Relaxed structures from a DFT study of interstitial Be at the As core of the 30° Shockley partial in BAs (F-43m)

They can include metastable forms and reference structures, such as a clean host or a free molecule. Learned potentials proposed many of the starting structures, and made any amorphous part.

The defect in the dipole's cell (As288B288Be, charge -2), relaxed in r2SCAN:
577
Lattice="18.0959 -16.6167 0.8433 17.1672 16.6167 -0.6945 0 0 13.5337" pbc="T T T"
As 10.554 7.933 -0.269
B 12.529 8.627 -0.17
B 24.267 8.662 -0.216
B 14.59 3.102 -0.063
As 14.535 5.175 -0.118
As 20.407 5.186 -0.095
B 16.49 5.867 -0.094
B 22.344 5.889 -0.14
As 16.47 7.939 -0.105
As 22.328 7.954 -0.148
B 18.425 8.631 -0.099
As 12.544 10.712 -0.146
As 18.429 10.702 -0.073
B 14.52 11.394 -0.081
B 20.379 11.396 -0.091
As 18.521 2.417 -0.025
B 20.453 3.116 -0.05
As 14.563 13.469 -0.01
As 20.4 13.467 -0.03
B 16.533 14.165 0.02
As 10.898 -0.391 0.114
B 12.805 0.326 0.066
B 18.611 0.344 0.062
B 10.964 -2.462 0.227
B 22.661 -2.408 0.221
As 9.057 -3.205 0.346
As 24.714 -5.862 0.379
B 9.058 -5.251 0.376
As 26.688 -3.022 0.422
As 7.101 -5.903 0.493
B 26.684 -5.137 0.471
B 5.165 -2.434 0.624
B 28.705 -2.378 0.777
As 5.088 -0.339 0.87
B 3.215 0.348 0.919
As 34.74 -0.357 0.995
B 32.833 0.35 1.031
As 3.514 2.424 1.04
B 5.527 3.121 1.122
As 28.848 -0.297 1.159
As 5.585 5.188 1.175
B 29.113 3.184 1.298
As 29.142 5.233 1.322
B 7.583 5.83 1.316
B 25.256 5.925 1.44
As 25.245 7.976 1.445
B 9.568 8.65 1.388
As 9.65 2.346 1.494
As 27.18 2.525 1.486
As 11.567 5.158 1.491
As 23.328 5.204 1.538
As 13.519 7.939 1.539
As 21.442 2.426 1.642
B 11.611 3.081 1.557
B 23.365 3.135 1.58
As 17.478 5.177 1.607
B 13.532 5.861 1.554
B 19.424 5.872 1.597
As 19.403 7.94 1.588
B 15.484 8.628 1.583
B 21.349 8.634 1.557
As 15.494 10.703 1.612
As 21.348 10.698 1.578
B 17.455 11.393 1.631
B 21.542 0.352 1.725
As 15.587 2.411 1.654
B 17.529 3.107 1.654
As 17.488 13.466 1.7
B 19.437 14.167 1.698
As 8.002 -0.505 1.784
As 13.768 -0.36 1.783
As 19.613 -0.348 1.755
As 25.4 -0.295 1.75
B 9.871 0.298 1.789
B 15.696 0.34 1.757
As 15.782 -14.176 1.861
B 17.739 -13.477 1.857
As 17.796 -11.405 1.912
B 19.759 -10.714 1.932
B 15.872 -7.946 1.943
As 15.859 -5.878 1.926
B 17.806 -5.186 1.917
As 11.923 -3.136 1.927
As 17.764 -3.115 1.865
B 13.851 -2.432 1.869
B 19.707 -2.421 1.865
B 13.917 -10.699 1.958
As 13.925 -8.636 1.971
As 19.782 -8.641 1.951
B 21.747 -7.953 1.994
As 21.743 -5.875 1.972
B 11.956 -5.203 1.973
B 23.705 -5.178 2.034
As 23.672 -3.097 1.963
B 25.622 -2.36 2.02
As 25.698 -8.68 2.136
B 10.029 -7.964 2.063
As 10.019 -5.909 2.061
B 8.061 -2.525 2.053
As 27.678 -5.864 2.207
B 6.121 -5.228 2.213
B 27.165 0.571 2.173
As 6.125 -3.171 2.253
B 29.663 -5.199 2.378
As 29.702 -3.118 2.454
B 31.702 -2.444 2.534
B 6.256 0.328 2.524
As 2.294 -0.358 2.569
B 0.397 0.348 2.594
As 31.888 -0.358 2.709
B 30.016 0.346 2.782
As 6.529 2.388 2.803
As 30.077 2.449 2.93
B 28.171 5.93 3.031
B 8.572 3.016 3.091
B 26.209 3.293 3.137
As 8.577 5.122 3.056
As 26.21 5.299 3.129
B 10.555 5.843 3.148
As 10.555 7.941 3.116
B 22.349 5.884 3.243
As 22.328 7.948 3.235
B 12.528 8.631 3.216
B 24.272 8.644 3.168
As 12.542 10.717 3.241
As 12.628 2.394 3.295
As 24.33 2.463 3.275
B 14.58 3.099 3.321
B 20.459 3.112 3.331
As 14.53 5.172 3.266
As 20.411 5.183 3.287
B 16.487 5.865 3.289
As 16.469 7.938 3.278
B 18.424 8.63 3.284
As 18.431 10.702 3.31
B 14.517 11.396 3.307
B 20.384 11.395 3.292
B 18.626 0.344 3.438
B 24.366 0.371 3.387
As 18.525 2.416 3.356
As 14.557 13.472 3.382
As 20.412 13.467 3.352
B 16.526 14.166 3.412
As 18.679 -14.179 3.545
B 16.773 -2.423 3.542
As 10.821 -0.384 3.514
As 16.694 -0.351 3.455
As 22.486 -0.336 3.453
B 12.754 0.324 3.457
B 14.843 -13.467 3.58
B 20.656 -13.476 3.571
As 14.881 -11.399 3.629
As 20.726 -11.406 3.63
B 16.831 -10.709 3.613
As 16.848 -8.639 3.63
B 18.802 -7.949 3.637
As 18.793 -5.878 3.619
B 14.878 -5.189 3.615
B 20.746 -5.187 3.643
As 14.837 -3.12 3.564
As 20.704 -3.115 3.582
B 10.928 -2.453 3.616
B 22.649 -2.408 3.607
B 22.705 -10.721 3.694
As 11.007 -8.639 3.734
As 22.732 -8.643 3.707
B 12.951 -7.947 3.672
As 12.937 -5.885 3.656
B 24.71 -7.964 3.796
As 24.716 -5.864 3.76
B 9.038 -5.221 3.771
As 9.006 -3.157 3.757
As 26.702 -3.037 3.798
As 7.096 -5.914 3.878
B 26.69 -5.144 3.851
B 5.195 -2.457 4.005
B 27.224 0.567 3.997
B 28.731 -2.395 4.139
As 5.282 -0.371 4.18
B 3.358 0.342 4.227
As 34.707 -0.356 4.416
As 28.975 -0.32 4.42
As 3.541 2.428 4.404
B 32.796 0.349 4.454
B 5.548 3.108 4.484
B 29.132 3.192 4.644
As 5.593 5.185 4.551
As 27.211 2.517 4.715
As 29.148 5.235 4.689
B 7.584 5.843 4.703
As 25.244 7.975 4.849
B 9.567 8.654 4.775
As 9.624 2.34 4.875
B 11.598 3.074 4.94
As 11.563 5.155 4.875
As 23.325 5.204 4.93
B 13.53 5.858 4.938
B 25.255 5.926 4.853
As 13.519 7.937 4.922
B 21.348 8.63 4.94
As 25.525 -0.28 5.01
As 15.588 2.41 5.032
As 21.44 2.425 5.033
B 17.531 3.106 5.034
B 23.36 3.136 4.97
As 17.478 5.176 4.988
B 19.424 5.87 4.979
As 19.402 7.938 4.97
B 15.485 8.626 4.966
As 15.498 10.701 4.994
As 21.347 10.693 4.964
B 17.46 11.393 5.014
As 13.77 -0.362 5.149
B 15.699 0.338 5.127
B 21.527 0.351 5.129
As 17.5 13.467 5.079
B 19.458 14.165 5.074
B 17.732 -13.474 5.25
As 17.766 -3.117 5.245
B 13.849 -2.434 5.246
B 19.707 -2.421 5.249
As 19.609 -0.348 5.151
B 9.79 0.288 5.191
As 15.772 -14.176 5.257
As 17.792 -11.403 5.3
B 13.92 -10.697 5.334
B 19.757 -10.711 5.32
As 13.928 -8.637 5.349
As 19.782 -8.637 5.337
B 15.874 -7.946 5.323
As 15.862 -5.88 5.306
B 17.807 -5.187 5.299
As 11.918 -3.139 5.302
As 23.686 -3.085 5.341
B 10.03 -7.97 5.443
B 21.748 -7.947 5.381
As 10.02 -5.918 5.436
As 21.746 -5.869 5.357
B 11.955 -5.206 5.353
B 23.712 -5.171 5.415
B 25.647 -2.347 5.384
As 25.697 -8.673 5.524
B 8.051 -2.527 5.513
As 27.675 -5.86 5.595
B 6.121 -5.239 5.602
As 6.128 -3.187 5.653
B 29.656 -5.192 5.767
As 29.688 -3.106 5.85
B 31.681 -2.436 5.926
As 8.066 -0.539 5.945
As 2.388 -0.357 5.904
B 0.472 0.347 5.944
B 6.242 0.322 5.887
As 31.779 -0.343 6.124
B 29.837 0.382 6.206
As 6.528 2.382 6.181
As 30.023 2.464 6.32
As 8.578 5.123 6.443
B 28.181 5.903 6.407
B 8.573 3.015 6.478
B 26.27 3.12 6.509
As 26.246 5.204 6.504
B 10.556 5.843 6.532
As 10.556 7.941 6.499
As 14.534 5.174 6.648
B 22.344 5.885 6.627
As 22.325 7.947 6.62
B 12.53 8.63 6.598
B 24.265 8.652 6.553
As 12.546 10.714 6.621
B 24.516 0.382 6.737
As 12.638 2.392 6.673
As 18.524 2.416 6.738
As 24.351 2.444 6.651
B 14.588 3.101 6.7
B 20.455 3.115 6.715
As 20.407 5.184 6.671
B 16.49 5.866 6.672
As 16.47 7.938 6.662
B 18.425 8.629 6.668
As 18.431 10.701 6.695
B 14.521 11.396 6.685
B 20.384 11.391 6.677
As 20.41 13.464 6.74
As 16.703 -0.353 6.827
As 22.566 -0.337 6.815
B 12.803 0.321 6.832
B 18.621 0.343 6.816
As 14.565 13.471 6.756
B 16.537 14.167 6.785
As 18.701 -14.178 6.92
B 20.678 -13.481 6.948
As 14.844 -3.127 6.938
B 16.778 -2.426 6.92
As 10.881 -0.386 6.887
B 14.816 -13.471 6.968
As 14.87 -11.4 7.014
As 20.734 -11.408 7.009
B 16.825 -10.709 6.998
As 16.845 -8.638 7.014
B 18.801 -7.947 7.021
As 12.942 -5.898 7.032
As 18.793 -5.875 7.002
B 14.881 -5.195 6.993
B 20.749 -5.182 7.026
As 20.71 -3.109 6.964
B 10.944 -2.468 7.002
B 22.662 -2.409 6.987
B 22.713 -10.728 7.074
As 11.01 -8.664 7.108
As 22.735 -8.645 7.089
B 12.952 -7.959 7.05
As 24.714 -5.86 7.146
As 9.041 -3.244 7.144
B 24.71 -7.959 7.181
B 9.06 -5.28 7.161
B 26.684 -5.136 7.238
As 26.687 -3.022 7.189
As 7.098 -5.919 7.265
B 5.191 -2.463 7.391
B 28.703 -2.377 7.545
As 5.252 -0.366 7.559
B 3.346 0.343 7.625
As 34.743 -0.355 7.754
B 32.833 0.351 7.794
As 3.543 2.428 7.794
As 28.843 -0.296 7.928
B 5.555 3.103 7.87
As 5.596 5.181 7.936
B 29.111 3.185 8.064
As 29.141 5.233 8.087
B 7.586 5.842 8.089
B 25.256 5.917 8.207
As 25.248 7.965 8.211
B 9.569 8.654 8.157
As 9.654 2.344 8.258
As 27.179 2.524 8.254
B 11.619 3.078 8.321
B 23.364 3.132 8.347
As 11.571 5.158 8.258
As 23.327 5.2 8.305
B 13.536 5.862 8.321
As 13.521 7.94 8.306
B 21.349 8.629 8.326
As 15.6 2.412 8.413
As 21.442 2.424 8.408
B 17.537 3.109 8.417
As 17.482 5.178 8.372
B 19.426 5.871 8.363
As 19.404 7.938 8.355
B 15.486 8.629 8.35
As 15.496 10.704 8.378
As 21.347 10.692 8.35
B 17.458 11.395 8.398
As 13.838 -0.364 8.508
As 19.614 -0.348 8.519
As 25.398 -0.295 8.519
B 15.741 0.339 8.498
B 21.542 0.351 8.49
As 17.494 13.468 8.464
B 19.45 14.165 8.458
As 15.781 -14.174 8.627
B 17.739 -13.475 8.622
As 17.766 -3.115 8.628
B 13.875 -2.439 8.621
B 19.708 -2.42 8.63
B 9.919 0.295 8.582
As 17.795 -11.403 8.679
B 13.916 -10.699 8.724
B 19.759 -10.713 8.699
As 13.926 -8.638 8.736
As 19.781 -8.639 8.718
B 15.872 -7.946 8.708
As 15.861 -5.879 8.69
As 21.742 -5.873 8.74
B 11.971 -5.226 8.729
B 17.807 -5.186 8.683
As 11.951 -3.16 8.672
As 23.671 -3.096 8.731
B 10.044 -8.005 8.818
B 21.746 -7.951 8.762
As 10.046 -5.971 8.808
B 23.704 -5.177 8.802
B 25.621 -2.359 8.788
As 25.699 -8.673 8.908
B 8.084 -2.609 8.87
B 27.163 0.571 8.943
As 27.679 -5.862 8.975
B 6.123 -5.245 8.988
As 6.129 -3.191 9.04
As 8.114 -0.579 9.03
B 29.664 -5.197 9.144
As 29.702 -3.116 9.22
B 31.703 -2.443 9.299
As 2.348 -0.358 9.284
B 0.434 0.347 9.324
B 6.272 0.316 9.268
As 31.889 -0.357 9.471
B 30.016 0.348 9.548
As 6.552 2.378 9.566
As 30.076 2.452 9.697
As 8.585 5.119 9.826
B 28.173 5.922 9.801
B 8.597 3.008 9.863
B 26.208 3.291 9.905
As 26.21 5.296 9.897
B 10.561 5.843 9.915
As 10.557 7.942 9.883
B 24.273 8.632 9.937
As 24.328 2.462 10.043
As 14.541 5.178 10.031
B 22.349 5.881 10.011
As 16.473 7.941 10.045
As 22.329 7.944 10.003
B 12.531 8.633 9.983
As 12.544 10.718 10.007
As 12.662 2.398 10.051
As 18.527 2.416 10.123
B 14.602 3.108 10.082
B 20.46 3.112 10.099
As 20.411 5.182 10.055
B 16.493 5.87 10.055
B 18.427 8.633 10.051
As 18.432 10.704 10.078
B 14.519 11.397 10.073
B 20.384 11.397 10.06
As 14.559 13.473 10.146
As 20.413 13.469 10.123
As 11.049 -0.395 10.212
As 16.705 -0.351 10.22
As 22.482 -0.336 10.222
B 12.907 0.332 10.169
B 18.632 0.344 10.206
B 24.363 0.37 10.156
B 16.53 14.166 10.174
As 18.691 -14.179 10.301
B 14.842 -13.466 10.346
B 20.669 -13.481 10.334
As 14.847 -3.123 10.328
B 16.781 -2.424 10.307
As 14.88 -11.397 10.396
As 20.731 -11.409 10.391
B 16.831 -10.708 10.38
As 16.846 -8.638 10.398
B 12.954 -7.952 10.439
B 18.801 -7.948 10.404
As 12.945 -5.892 10.422
As 18.791 -5.876 10.387
B 14.883 -5.191 10.381
B 20.745 -5.186 10.41
As 20.702 -3.114 10.351
B 10.989 -2.486 10.358
B 22.647 -2.408 10.375
B 22.709 -10.727 10.454
As 11.013 -8.652 10.503
As 22.734 -8.645 10.47
As 24.716 -5.863 10.529
B 9.083 -5.335 10.511
As 9.094 -3.321 10.484
B 24.711 -7.962 10.565
As 7.107 -5.929 10.646
B 26.69 -5.143 10.619
As 26.702 -3.036 10.566
B 5.19 -2.447 10.776
B 27.224 0.567 10.766
B 28.732 -2.395 10.906
As 5.237 -0.351 10.961
B 3.33 0.341 10.975
As 34.728 -0.356 11.162
As 28.977 -0.32 11.187
B 32.81 0.348 11.206
As 3.542 2.421 11.169
B 5.547 3.104 11.238
As 5.597 5.18 11.311
B 29.132 3.193 11.414
As 27.212 2.517 11.484
As 29.148 5.237 11.462
B 7.587 5.834 11.471
B 9.568 8.652 11.541
As 8.376 -0.645 11.585
As 9.683 2.317 11.633
As 11.576 5.158 11.639
B 25.255 5.923 11.622
As 25.247 7.971 11.62
B 11.629 3.082 11.7
B 23.359 3.135 11.739
As 23.325 5.203 11.699
B 13.538 5.863 11.704
B 19.427 5.874 11.746
As 13.523 7.939 11.688
As 19.407 7.944 11.737
B 15.487 8.628 11.733
B 21.354 8.64 11.707
As 21.357 10.708 11.73
As 25.525 -0.28 11.778
B 10.108 0.266 11.848
As 15.596 2.413 11.802
As 21.438 2.425 11.802
B 17.535 3.109 11.803
As 17.482 5.18 11.756
As 15.497 10.702 11.76
B 17.458 11.394 11.78
As 17.495 13.466 11.845
B 19.446 14.168 11.84
As 13.805 -0.36 11.921
As 19.603 -0.348 11.925
B 15.721 0.34 11.902
B 21.523 0.351 11.901
As 15.777 -14.176 12.018
B 17.737 -13.477 12.011
As 17.763 -3.115 12.017
B 13.868 -2.435 12.013
B 19.704 -2.421 12.019
As 17.794 -11.405 12.064
B 13.92 -10.696 12.104
B 19.759 -10.714 12.084
As 13.927 -8.635 12.121
As 19.782 -8.639 12.102
B 21.748 -7.95 12.145
B 15.873 -7.944 12.093
As 15.86 -5.878 12.077
As 21.745 -5.87 12.123
B 11.966 -5.214 12.121
B 17.805 -5.185 12.069
As 11.943 -3.147 12.068
As 23.685 -3.085 12.108
B 10.038 -7.987 12.219
As 10.037 -5.945 12.21
B 23.711 -5.171 12.183
B 8.159 -2.597 12.155
B 25.647 -2.347 12.151
As 25.699 -8.678 12.291
As 27.676 -5.861 12.362
B 6.136 -5.209 12.366
As 6.167 -3.138 12.41
B 29.657 -5.193 12.534
As 29.69 -3.107 12.616
B 31.684 -2.437 12.691
As 2.363 -0.355 12.674
B 0.457 0.345 12.706
B 5.84 0.439 12.758
As 31.791 -0.344 12.885
B 29.846 0.381 12.969
As 6.449 2.375 12.971
As 30.027 2.464 13.087
B 8.579 2.955 13.238
As 8.575 5.09 13.203
B 28.18 5.909 13.184
Be 7.444 -0.053 13.29
B 26.27 3.122 13.277
As 26.246 5.206 13.274
B 10.553 5.831 13.295
As 12.642 2.396 13.442
As 24.351 2.444 13.419
B 24.515 0.383 13.504
As 16.688 -0.351 13.614
As 22.565 -0.337 13.583
As 18.699 -14.181 13.684
B 14.82 -13.473 13.733
B 20.675 -13.484 13.715
As 14.838 -3.121 13.718
As 20.709 -3.109 13.732
B 16.773 -2.424 13.695
As 14.872 -11.401 13.781
As 20.733 -11.411 13.774
B 16.827 -10.711 13.764
B 22.712 -10.732 13.837
As 16.845 -8.639 13.782
B 12.95 -7.953 13.825
B 18.801 -7.948 13.788
As 12.937 -5.89 13.81
As 18.793 -5.875 13.77
B 14.878 -5.191 13.767
B 20.749 -5.184 13.793
As 11.008 -8.655 13.892
As 22.735 -8.648 13.853
B 24.71 -7.962 13.947
